Computed values

According to AMSET (on r²SCAN's bands), SiSe₂ (space group Ibam, #72) (wavelength: 248, thickness: 2000, diameter: 50, bias: 3, gap: HSE06, bands: semilocal) has an electron mobility in the photodiode of 56.0 cm²/Vs and a hole mobility in the photodiode of 24.7 cm²/Vs.

At the AMSET (on r²SCAN's bands) level, BiSbSeS₃ (space group C2/m, #12) (wavelength: 530, thickness: 500, diameter: 5, bias: 0, gap: HSE06, bands: semilocal) shows an electron mobility in the photodiode of 18.7 cm²/Vs and a hole mobility in the photodiode of 53.1 cm²/Vs.

At the AMSET (on r²SCAN's bands) level, ZnSnSe₃ (space group C222₁, #20) (wavelength: 470, thickness: 400, diameter: 20, bias: 0.8, gap: HSE06, bands: semilocal) shows an electron mobility in the photodiode of 229.3 cm²/Vs and a hole mobility in the photodiode of 37.2 cm²/Vs.

At the AMSET (on r²SCAN's bands) level, NaTlCl2 (space group R-3m) (wavelength: 193, thickness: 2000, diameter: 80, bias: 5, gap: HSE06, bands: semilocal) shows an electron mobility in the photodiode of 6.8 cm²/Vs and a hole mobility in the photodiode of 3.6 cm²/Vs.

At the AMSET (on r²SCAN's bands) level, K₂Na₂ScIn₃O₈ (space group R-3m, #166) (wavelength: 248, thickness: 2000, diameter: 50, bias: 3, gap: HSE06, bands: semilocal) shows an electron mobility in the photodiode of 111.6 cm²/Vs and a hole mobility in the photodiode of 3.3 cm²/Vs.

At the AMSET (on r²SCAN's bands) level, Bi₂ZrO₄F₂ (space group P2₁/c, #14) shows an electron mobility in the photodiode of 18.4 cm²/Vs and a hole mobility in the photodiode of 1.1 cm²/Vs.

According to AMSET (on r²SCAN's bands), ordered Sc₀.₅Al₀.₅N (space group Pmc2₁, #26) has an electron mobility in the photodiode of 15.3 cm²/Vs and a hole mobility in the photodiode of 21.6 cm²/Vs.

At the AMSET (on r²SCAN's bands) level, As₂TeO₈ (space group Cc, #9) (wavelength: 266, thickness: 1200, diameter: 40, bias: 3, gap: HSE06, bands: semilocal) shows an electron mobility in the photodiode of 67.7 cm²/Vs and a hole mobility in the photodiode of 1.9 cm²/Vs.

According to AMSET (on r²SCAN's bands), GeS (space group R-3m, #166) (wavelength: 670, thickness: 2500, diameter: 30, bias: 5, gap: HSE06, bands: semilocal, shift: 0.5) (remark: with an input set by hand) has an electron mobility in the photodiode of 133.0 cm²/Vs and a hole mobility in the photodiode of 67.3 cm²/Vs.

According to AMSET (on r²SCAN's bands), ordered Ba₀.₅Sr₀.₅O (space group R-3m, #166) (wavelength: 248, thickness: 2000, diameter: 80, bias: 5, gap: HSE06, bands: semilocal) has an electron mobility in the photodiode of 31.3 cm²/Vs and a hole mobility in the photodiode of 4.2 cm²/Vs.

At the AMSET (on HSE06's bands) level, SrGa2Si2As2 (space group R-3m) (wavelength: 850, thickness: 1000, diameter: 20, bias: 1, gap: HSE06, bands: hse06) shows an electron mobility in the photodiode of 233.8 cm²/Vs and a hole mobility in the photodiode of 739.1 cm²/Vs.

At the AMSET (on r²SCAN's bands) level, zinc-blende CdSe (space group F-43m, #216) (wavelength: 630, thickness: 500, diameter: 5, bias: 0, gap: HSE06, bands: semilocal) shows an electron mobility in the photodiode of 553.7 cm²/Vs and a hole mobility in the photodiode of 30.0 cm²/Vs.

According to AMSET (on r²SCAN's bands), BiZnAlSe₄ (space group P4/nnc, #126) (wavelength: 355, thickness: 2000, diameter: 80, bias: 5, gap: HSE06, bands: semilocal) has an electron mobility in the photodiode of 50.4 cm²/Vs and a hole mobility in the photodiode of 8.1 cm²/Vs.

At the AMSET (on r²SCAN's bands) level, KNaZnIn₂O₅ (space group P3m1, #156) (wavelength: 248, thickness: 2000, diameter: 50, bias: 3, gap: HSE06, bands: semilocal) shows an electron mobility in the photodiode of 139.4 cm²/Vs and a hole mobility in the photodiode of 7.2 cm²/Vs.

At the AMSET (on r²SCAN's bands) level, MgSnN2 (space group Pna21) (wavelength: 470, thickness: 500, diameter: 20, bias: 1.2, gap: HSE06, bands: semilocal) shows an electron mobility in the photodiode of 867.3 cm²/Vs and a hole mobility in the photodiode of 51.2 cm²/Vs.

At the AMSET (on HSE06's bands) level, HgGa₂SiAs₄ (space group I-42m, #121) (wavelength: 940, thickness: 600, diameter: 5, bias: 1.2, gap: HSE06, bands: hse06) shows an electron mobility in the photodiode of 4110.6 cm²/Vs and a hole mobility in the photodiode of 250.8 cm²/Vs.